First-principles data

Q: What does PBEsol give for a 2D slab of hafnium silicon telluride (+2% biaxial strain in its plane) (remark: doubtful)?
A: The density of states within about 0.2 eV of the Fermi level is 0.304 states/eV per atom and the energy relative to the unstrained cell is 10.59 meV/atom.

Task: estimate the PBE result for a 2D slab of hafnium diselenide (on the lattice of NbSe2).
Answer: density of states within about 0.2 eV of the Fermi level 0.255 states/eV per atom